Computed values

With r2SCAN+rVV10, we obtain for the reaction SiH3(g) + H* → SiH4(g) (abstraction by a radical) at a surface C atom on 4H-SiC(000-1) covered by adsorbed hydrogen (calculated in a cell of 0.98 square nanometers) (remark: this method missed its lab check on barriers) an activation barrier (from the adsorbed state) of 0.53 eV, a transition-state energy (relative to the separated reactants) of 0.36 eV, a reverse barrier (from the adsorbed products) of 0.11 eV and an overall barrier (largest rise from any state to a later one, desorption included) of 0.57 eV.
Calculations on the reaction phenol → OPh* + H* (by O-H scission, with the H going to the surface's N) on pristine (100) surface of TiN (cell footprint 1.16 nm²) with r2SCAN+rVV10 (remark: this method missed its lab check on barriers) yield an activation barrier (from the adsorbed state) of 0.14 eV and a transition-state energy (relative to the separated reactants) of -0.99 eV.
Calculations on the reaction O-H* + SiPh(OMe)3 → O-Si(OMe)3* + C6H6 (first ligand exchange) on amorphous SiO2 with 4.1 OH/nm² (cell cross-section 1.45 nm² parallel to the surface) with rev-vdW-DF2//r2SCAN+rVV10 (remark: r2SCAN+rVV10 missed its lab check on barriers; one patch of a glass that a learned potential made) yield an activation barrier (from the adsorbed state) of 1.64 eV, a transition-state energy (relative to the separated reactants) of 0.27 eV, a reverse barrier (from the adsorbed products) of 2.27 eV and an overall barrier (largest rise from any state to a later one, desorption included) of 1.64 eV.
Calculations on the reaction O-H* + O-HfCl3* → (O)2HfCl2* + HCl (later ligand exchange; following O-H* + HfCl4 → O-HfCl3* + HCl; the grafted Hf is bonded to one O and two OH of the surface) on hydroxylated α-Al2O3 substrate, (0001) face, bridging OH site density 15.3 nm⁻² (cell cross-section 1.37 nm² parallel to the surface) with ωB97M-V//r2SCAN+rVV10 (remark: r2SCAN+rVV10 missed its lab check on barriers; a lower path may exist) yield an activation barrier of 1.87 eV, a reverse barrier (from an intermediate) of 0.89 eV and an overall barrier (largest rise from any state to a later one, desorption included) of 2.20 eV.
With optB88-vdW//r2SCAN+rVV10, we obtain for the reaction HfCl4 → HfCl3* + Cl* on hydroxylated m-ZrO2(-111), bridging OH coverage 4.5 nm⁻² (cell footprint 1.33 nm²) (remark: r2SCAN+rVV10 missed its lab check on barriers; an unconfirmed saddle; includes a rearrangement of the surface; the saddle may be that of another motion) an activation barrier (from the adsorbed state) of 1.28 eV.
Calculations on the reaction Ga(CH3)3(g) + NH2* → NH(Ga(CH3)2)* + CH4(g) (exchange with a surface group; the two bonds swap partners) at a surface Al atom on H-terminated AlN(0001) apart from the reaction site (0.75 ML H coverage, H on an adjacent Al, 1.00 nm² surface cell) with ωB97M-V//r2SCAN+rVV10 (remark: not checked against measurements; a lower path may exist; the surface rearranged as it relaxed) yield an activation barrier (from the adsorbed state) of 1.61 eV, a transition-state energy (relative to the separated reactants) of 1.05 eV, a reverse barrier (from the adsorbed products) of 2.89 eV and an overall barrier (largest rise from any state to a later one, desorption included) of 1.61 eV.
Calculations on the reaction NH3(g) → NH2* + H* (dissociative adsorption; NH2 goes to the Ga atom and H to the N atom) at two bonded surface atoms (bare Ga and bare N) on pristine GaN(10-10) surface with −3.0% strain applied in the surface plane (cell cross-section 1.24 nm² parallel to the surface) with ωB97M-V//r2SCAN+rVV10 (remark: r2SCAN+rVV10 missed its lab check on barriers) yield an activation barrier (from the adsorbed state) of 1.00 eV, a transition-state energy (relative to the separated reactants) of -0.72 eV and a reverse barrier of 1.86 eV.
Calculations on the etch step (*Si)SiF3 → *SiF + SiF2(g) (SiF2 leaving; once the site has reacted with 2 HF) on Si(111) with one H on each top Si atom (simulation cell with a 1.15 nm² cross-section parallel to the surface) with rev-vdW-DF2//r2SCAN+rVV10 (remark: r2SCAN+rVV10 missed its lab check on barriers) yield an activation barrier of 2.10 eV and a reverse barrier (from the adsorbed products) of 0.70 eV.
With RPBE//r2SCAN+rVV10, we obtain for the etch step (*N)2(*NH)Si(NH2) + HF(g) + HF(g) → (*N)(*NH)SiF(NH2) + *NH + HF(g) (HF breaking the Si-N back bond (to *N), with a second HF as the proton's relay) on amorphous Si3N4 with 4.3 NH2 and 4.3 NH per nm² (at the Si that starts bonded to N at 1.71, N at 1.71, N at 1.81 and N at 1.85 Å, whose 1.81 Å bond breaks, 1.16 nm² cell) (remark: r2SCAN+rVV10 missed its lab check on barriers; a higher saddle may lie on the way; a lower adsorbed state, with the proton already passed, may exist; a proton is already shared or passed in the adsorbed state; its edge-sharing tetrahedra may be unusually reactive; one patch of a glass that a learned potential made; one site of one small amorphous model; the surface is metastable, as it has a lower form) an activation barrier (from the adsorbed state) of 1.54 eV.
With rev-vdW-DF2//r2SCAN+rVV10, we obtain for the reaction H* + H* → H2(g) (recombinative desorption) at the two atoms of one dimer (Si-H and Si-H) on H-covered Si(001)-2×1, with one Ga atom in the nearest like top site that isn't bonded to the site (no H on Ga, 2.36 nm² cell) (remark: r2SCAN+rVV10 missed its lab check on barriers) an activation barrier of 2.50 eV and a reverse barrier (from the adsorbed products) of 0.65 eV.
Calculations on the etch step *TiCl2 + *O + HF(g) + H2O(g) → *TiCl2-F + *O-H + H2O(g) (HF splitting its H-F bond over TiCl2 and O, with H2O as the proton's relay) on TiO2(110) (rutile, chlorinated, terminal Cl: 2.6 nm⁻², bridging Cl: 2.6 nm⁻²) (starting coordination of one Ti at the site: 4 O at 1.83, 1.84, 1.96, 2.01 Å + 2 Cl at 2.47, 2.50 Å, A_cell = 1.15 nm²) with rev-vdW-DF2//r2SCAN+rVV10 (remark: not checked against measurements; a barrierless path may exist; a higher saddle may lie on the way; includes the strain of a crowded layer; sensitive to the slab's thickness; the barrier may be largely the molecule's release from another site; the saddle covers only a later part of the step) yield an activation barrier (from the adsorbed state) of 0.89 eV and a transition-state energy (relative to the separated reactants) of -1.04 eV.
With rev-vdW-DF2//r2SCAN+rVV10, we obtain for the reaction O-H* + TiCl4 → O-TiCl3* + HCl on amorphous HfO2 with 6.7 OH per nm² (1.19 nm² cell) (remark: r2SCAN+rVV10 missed its lab check on barriers; includes a surface proton's move; one patch of a glass that a learned potential made; the adsorbed molecule has a nearly broken bond) an activation barrier (from the adsorbed state) of 0.75 eV.
Calculations on the reaction C6H13S* → C6H13* + S* at a full inhibitor layer of hexanethiol (bound by HexSH → C6H13S* + ½ H2; 5.7 per nm²) on clean (0001) facet of Ru (cell footprint 1.57 nm²) with RPBE//r2SCAN+rVV10 (remark: r2SCAN+rVV10 missed its lab check on layers' densities and losses) yield an activation barrier of 0.89 eV.
With rev-vdW-DF2//r2SCAN+rVV10, we obtain for the etch step (*Ge)2(*GeH)GeF + HF(g) → (*Ge)(*GeH)GeF2 + *GeH (HF breaking the Ge-Ge back bond) on H-terminated Ge(100)-(2×1) (one H per dimer atom) (computational cell spanning 1.28 nm² in the surface plane) (remark: r2SCAN+rVV10 missed its lab check on barriers) an activation barrier (from the adsorbed state) of 1.63 eV, a transition-state energy (relative to the separated reactants) of 1.12 eV and a reverse barrier of 1.03 eV.
With HSE06-D3(BJ)//r2SCAN+rVV10, we obtain for the reaction CH3* + H* → CH4(g) (recombinative desorption) at two bonded surface atoms (Si-CH3 and Ge-H) on otherwise H-covered Si(110) (1.25 nm² cell) (remark: r2SCAN+rVV10 missed its lab check on barriers; a higher saddle may lie on the way) an activation barrier of 2.66 eV and a reverse barrier (from the adsorbed products) of 1.34 eV.
Calculations on the reaction H* + H* → H2(g) (recombinative desorption) at neighbouring atoms of two dimers in one row (Si-H and Si-H) on H-covered Si0.75Ge0.25(001), 2×1 reconstructed (cell cross-section 2.41 nm² parallel to the surface) with r2SCAN+rVV10 (remark: this method missed its lab check on barriers; one random arrangement of the alloy) yield an activation barrier of 2.35 eV, a reverse barrier (from the adsorbed products) of 0.06 eV and an overall barrier (largest rise from any state to a later one, desorption included) of 2.35 eV.